Computed values

Within PBEsol on HSE06 geometries, H(i) in sapphire (Al2O3) (charge 0, spin 1/2, about S6 symmetry, nucleus: O with 4 Al at 1.85 to 1.97 Å, 4.23 Å from the atom with the most spin, mean of 6 alike) (remark: this charge is never the stable one) is found to have an isotropic ¹⁷O hyperfine constant A_iso of -2.02 MHz, an anisotropic ¹⁷O hyperfine coupling constant b (A∥ = a + 2b) of -0.37 MHz, a C_Q(¹⁷O) of 2.18 MHz and a Voronoi atomic spin population ρ of 0.002 electrons.

Within PBEsol on HSE06 geometries, a nearest-neighbor Va(O)–Al(Hf) pair in monoclinic HfO2 (charge +2, spin 1/2, on the O site with 3 Hf at a mean 2.08 Å, about C1 symmetry, nucleus: O with 1 Al at 1.85 Å and 2 Hf at 2.08 to 2.18 Å, 2.39 Å from the atom with the most spin) is found to have an isotropic ¹⁷O hyperfine constant A_iso of -25.1 MHz, an anisotropic ¹⁷O hyperfine coupling constant b (A∥ = a + 2b) of -26.2 MHz, a C_Q(¹⁷O) of -3.00 MHz and a Voronoi atomic spin population ρ of 0.168 electrons.

Within DFT-HSE06, Fe(Zr) in monoclinic ZrO2 (P2_1/c) (charge +2, spin 3, about C1 symmetry, nucleus: O with 1 Fe at 2.21 Å and 2 Zr at 2.25 to 2.30 Å, 2.21 Å from the atom with the most spin) is found to have an isotropic ¹⁷O hyperfine constant A_iso of -16.3 MHz, an anisotropic ¹⁷O hyperfine coupling constant b (A∥ = a + 2b) of -20.1 MHz, a C_Q(¹⁷O) of -14.3 MHz, an EFG asymmetry (V_xx − V_yy)/V_zz of 0.17, a Voronoi atomic spin population ρ of 0.974 electrons and an integrated s spin density inside the atomic PAW sphere of 0.019 electrons.

Within PBEsol on HSE06 geometries, interstitial Cu in α-quartz SiO2 (P3221) (charge +2, spin 1/2, about C1 symmetry, nucleus: O with 2 Si at 1.63 to 1.66 Å, 2.44 Å from the atom with the most spin) is found to have an isotropic ¹⁷O hyperfine constant A_iso of -10.8 MHz, an anisotropic ¹⁷O hyperfine coupling constant b (A∥ = a + 2b) of -3.94 MHz, a C_Q(¹⁷O) of -4.48 MHz and a Voronoi atomic spin population ρ of 0.021 electrons.

Within DD-PBE0 on HSE06 geometries, C(O) in ordered Hf0.5Zr0.5O2 (Pc) (polar orthorhombic phase, Hf and Zr in alternate (001) planes, charge +3, spin 1/2, on the O site with 2 Hf and 2 Zr at a mean 2.19 Å, about C1 symmetry, nucleus: O with 1 C at 1.39 Å, 2 Zr at 2.19 to 2.34 Å and 1 Hf at 2.25 Å, 1.39 Å from the atom with the most spin) is found to have an isotropic ¹⁷O hyperfine constant A_iso of -9.08 MHz, an anisotropic ¹⁷O hyperfine coupling constant b (A∥ = a + 2b) of -13.9 MHz, a C_Q(¹⁷O) of -6.58 MHz and a Voronoi atomic spin population ρ of 0.084 electrons.

A nearest-neighbor N(O)–Ge(In) pair in bixbyite In2O3 (charge +1, spin 1/2, on the In site with 6 O at a mean 2.18 Å, about C1 symmetry, nucleus: O with 4 In at 2.14 to 2.23 Å, 2.85 Å from the atom with the most spin) was studied in DFT-HSE06 (remark: this charge is never the stable one), where its isotropic ¹⁷O hyperfine constant A_iso equals -10.3 MHz, its anisotropic ¹⁷O hyperfine coupling constant b (A∥ = a + 2b) equals -6.71 MHz, its C_Q(¹⁷O) equals 1.14 MHz, its EFG asymmetry (V_xx − V_yy)/V_zz equals 0.45, its Voronoi atomic spin population ρ equals 0.037 electrons and its integrated s spin density inside the atomic PAW sphere equals 0.002 electrons.

A nearest-neighbor Va(Ga)–N(O) pair in β-Ga2O3 (C2/m) (charge +3, spin 1/2, on the Ga site with 4 O at a mean 1.84 Å and the O site with 3 Ga at a mean 1.91 Å, about Cs symmetry, nucleus: O with 1 N at 1.32 Å, 1.32 Å from the atom with the most spin) was studied in r²SCAN on HSE06 geometries (remark: in a test radical the isotropic part was over 25% off the all-electron value), where its isotropic ¹⁷O hyperfine constant A_iso equals -44.5 MHz and its anisotropic ¹⁷O hyperfine coupling constant b (A∥ = a + 2b) equals -28.8 MHz.

A nearest-neighbor Zn(Ga)–Zn(Ga) pair in InGaZnO4 (P2/m) (Ga and Zn ordered in rows, charge 0, spin 1, about C2h symmetry, nucleus: O with 1 Zn at 1.93 Å and 3 In at 2.17 to 2.20 Å, 2.92 Å from the atom with the most spin, mean of 2 alike) was studied in r²SCAN on HSE06 geometries (remark: in a test radical the isotropic part was over 25% off the all-electron value), where its isotropic ¹⁷O hyperfine constant A_iso equals -5.43 MHz and its anisotropic ¹⁷O hyperfine coupling constant b (A∥ = a + 2b) equals -5.24 MHz.

Within r²SCAN on HSE06 geometries, Va(Ti) in rutile TiO2 (P4_2/mnm) (charge -3, spin 1/2, about C1 symmetry, nucleus: O with 2 Ti at 1.98 to 1.99 Å, with the most spin) (remark: this charge is never the stable one; in a test radical the isotropic part was over 25% off the all-electron value) is found to have an isotropic ¹⁷O hyperfine constant A_iso of -91.0 MHz and an anisotropic ¹⁷O hyperfine coupling constant b (A∥ = a + 2b) of -119 MHz.